Task: estimate the DFT-r2SCAN result for SnNi<sub>2</sub>Lu<sub>6</sub> in Immm.
Answer: average net Bader charge per Lu atom 1.04 e, average net Bader charge per Ni atom -2.04 e and average net Bader charge per Sn atom -2.16 e

Task: estimate the DFT-r2SCAN result for Ru<sub>2</sub>MgO<sub>6</sub> in P-31m.
Answer: net magnetic moment μ 0.00 μB per atom